Within r²SCAN, an H on metal at interstitial H (charge -1) in a-InGaZnO₄ cooled at a rate of 270 × 10¹² K/s (remark: such values missed their lab check, which had only other elements; a learned potential made the glass; some sites aren't minima in HSE06; some sites include a lasting rearrangement of the glass; most sites probably have a lower form) is found to have a size of the quadrupole coupling C_Q of ²H (mean over 32 sites) of 0.066 MHz, a size of the quadrupole coupling C_Q of ²H (lowest of 32 sites) of 0.034 MHz, a size of the quadrupole coupling C_Q of ²H (highest of 32 sites) of 0.093 MHz, a scatter (1σ) of the size of the quadrupole coupling C_Q of ²H (over 32 sites) of 0.015 MHz, a size of the quadrupole coupling C_Q of ²H (mean over the 5 sites where it's bonded to 1 Ga) of 0.076 MHz and a size of the quadrupole coupling C_Q of ²H (mean over the 11 sites where it's bonded to 1 In and 1 Zn) of 0.073 MHz.